At the r2SCAN meta-GGA level, Ge migration by the vacancy mechanism in diamond cubic Si (Fd-3m) (path: the lowest for long-range travel, on Si's site, paired with a vacancy of Si, charge 0) shows a migration barrier E_m of 0.53 eV.

At the HSE06 hybrid DFT level, a vacancy of Zn in InGaZnO4 (P2/m) (Ga and Zn ordered in rows, charge -1, spin 1/2, about Cs symmetry, nucleus: In with 6 O at 2.13 to 2.21 Å, 2.2 Å from the atom with the most spin) (remark: this charge is never the stable one; the isotropic part lacks core polarization) shows a smallest-magnitude principal value of the ¹¹⁵In hyperfine tensor of -137 MHz, a principal ¹¹⁵In hyperfine coupling constant of intermediate magnitude of -138 MHz and a largest-magnitude principal value of the ¹¹⁵In hyperfine tensor of -139 MHz.

According to detailed balance with unit sticking on rev-vdW-DF2, CH3NC(CH3)NCH2 adsorbed on the Ru(0001) surface (remark: this method missed its lab check on binding energies) has a log₁₀ of the desorption rate coefficient in s⁻¹ at 200 °C of -16.7, a log₁₀ of the desorption rate coefficient in s⁻¹ at 300 °C of -10.5 and a log₁₀ of the desorption rate coefficient in s⁻¹ at 400 °C of -6.2.

At the ωB97M-V//ωB97X-D3(BJ) level, the gas-phase reaction Al(CH3)3 + Si(OH)(CH3)(OSiH3)2 → Al(OSi(CH3)(OSiH3)2)(CH3)2 + CH4 (second reactant: a molecular model of a silanol beside a methyl; surface modeled: a low-k organosilicate) shows an Eckart transmission coefficient for the highest-energy transition state at 100 °C of 1, an Eckart transmission coefficient for the highest-energy transition state at 200 °C of 1, an Eckart transmission coefficient for the highest-energy transition state at 300 °C of 1 and an Eckart transmission coefficient for the highest-energy transition state at 400 °C of 1.

According to scalar-relativistic Hartree-Fock, an isolated pair of neutral V and Ta atoms (lowest electronic state found, relative to the separate atoms) (remark: not checked against measurements) has an interatomic potential at 0.3 Å of 9355.7 eV, an interatomic potential at 0.35 Å of 6229.9 eV, an interatomic potential at 0.4 Å of 4239.0 eV, an interatomic potential at 0.45 Å of 2948.1 eV, an interatomic potential at 0.5 Å of 2104.3 eV and an interatomic potential at 0.6 Å of 1143.3 eV.

According to ωB97X-D3(BJ), gaseous Sc(SH)2⁺ (singlet, cation of: bis(sulfanyl)scandium) has a Hirshfeld atomic charge of Sc of 1.02 e and a Hirshfeld charge per sulfanyl ligand of -0.02 e.

According to detailed balance with unit sticking on optB88-vdW//rev-vdW-DF2, atomic F surface species on the Al-terminated (100) face of RuAl (remark: the same calculation in rev-vdW-DF2 missed its lab check on binding energies) has a log₁₀ of the desorption rate coefficient in s⁻¹ at 200 °C of -48.7, a log₁₀ of the desorption rate coefficient in s⁻¹ at 300 °C of -37.7 and a log₁₀ of the desorption rate coefficient in s⁻¹ at 400 °C of -30.0.

At the RPBE//rev-vdW-DF2 level, CH3N(CH2)CH3 adsorbed on the Al/Sc-terminated Al3Sc(111) surface (remark: the same calculation in rev-vdW-DF2 missed its lab check) shows a formation energy (gas-phase references: CH4, NH3, H2) of 3.47 eV.

According to detailed balance with unit sticking on r2SCAN+rVV10//rev-vdW-DF2, SiBr3Cl/TiSi(210) (Si termination, lattice parameters b < c < a) (remark: the same calculation in rev-vdW-DF2 missed its lab check on binding energies) has a log₁₀ of the desorption rate coefficient in s⁻¹ at 200 °C of 9.7, a log₁₀ of the desorption rate coefficient in s⁻¹ at 300 °C of 10.9 and a log₁₀ of the desorption rate coefficient in s⁻¹ at 400 °C of 11.7.

At the r2SCAN meta-GGA level, a nearest-neighbor N_{O}–H_{i} pair in hafnium oxide (#29) (charge -2, at a 4-fold site of O, C1 symmetry, local vibrational mode: the 3rd highest of 3) shows a deuterium isotopic shift Δν in the harmonic approximation (D substituted for the defect H) of -266.5 cm^-1 and a harmonic H/D frequency ratio with the defect's H replaced by D of 1.318.

At the transition-state theory on r2SCAN+rVV10 level, the reaction Ru(tmm)(CO)3 → Ru(tmm)(CO)2* + CO* (Ru(tmm)(CO)3 = tricarbonyl(trimethylenemethane)ruthenium) at a full inhibitor layer of pyridine (bound by pyridine → C5H4N* + H*; 3.8 per nm²), less one molecule per cell, on bare C54-TiSi2(001) (1.57 nm² cell, gas at 10 Pa) (remark: not checked against measurements; from a constrained structure, not a true saddle; the slab has a lower form; the top may be a constrained point on the way into the layer; with estimated vibrations) shows a log₁₀ of the Arrhenius prefactor for the surface reaction starting from the adsorbed state, in s⁻¹, at 250 °C of 11.4 and a common logarithm of the forward reaction rate coefficient (per second, from the adsorbed state) at 250 °C of -13.2.

At the HSE06//r2SCAN+rVV10 level, the removal of one surface atom as TiF4(g) on initially adsorbate-free anatase TiO2(101) with 3.4 × 10¹⁴ O atoms/cm² replaced, 2 F for each O (1.16 nm² surface cell) (remark: not checked against measurements; an upper bound) shows a lowest removal energy found among the sites, with any ligands supplied by the surface of 2.75 eV.